First-principles data

Calculations on KLaPbF6 (P3) with RS-DDH yield a calculated min. direct gap of 8.157 eV.